Simulation summary

crystal & symmetry & case & functional & distance between the film's outermost nuclei other than H [Å] & shortest distance between two atoms other than H [Å] \\
\hline
ordered Si$_{0.5}$Ge$_{0.5}$ & Fmmm & (100) surface plane, H-terminated 13.7 Å slab & HSE & 11.78 & 2.340 \\
Ge$_2$Si & P2$_1$ & (100) surface plane, H-terminated 11.7 Å slab & HSE & 10.77 & 2.345 \\